{"compound": "an adlayer of AlCl on Ru(0001)", "system": "1.02 nm² cell", "method": "optB88-vdW//rev-vdW-DF2", "remark": "not checked against measurements; at best metastable in rev-vdW-DF2; lies above a mixture of thinner and denser layers in rev-vdW-DF2", "mean adsorption energy per adsorbate (negative if bound) (10.8 per nm²) [eV]": -2.87}
{"compound": "adlayer of cod molecules on the (111) surface of rhodium", "system": "1.57 nm² cell, cod: 1,5-cyclooctadiene", "method": "RPBE//rev-vdW-DF2", "remark": "not checked against measurements; the surface itself rearranges; at best metastable in rev-vdW-DF2; a forced packing, past saturation", "mean adsorption energy per adsorbate (negative if bound) (5.1 per nm²) [eV]": 4.13}
{"compound": "AlCl-covered Mo(111)", "system": "in-plane cell area 1.2 nm²", "method": "rev-vdW-DF2", "remark": "not checked against measurements", "mean adsorption energy per adsorbate (negative if bound) (9.2 per nm²) [eV]": -3.11, "mean adsorption energy per adsorbate (negative if bound) (10.8 per nm²) [eV]": -2.96, "mean adsorption energy per adsorbate (negative if bound) (11.6 per nm²) [eV]": -2.79}
{"compound": "adlayer of chd on Ru/Si-terminated CsCl-type RuSi(110)", "system": "1.7 nm² cell, chd: 1,3-cyclohexadiene", "method": "RPBE//rev-vdW-DF2", "remark": "not checked against measurements; at best metastable in rev-vdW-DF2; a forced packing, past saturation", "mean adsorption energy per adsorbate (negative if bound) (4.1 per nm²) [eV]": 1.29}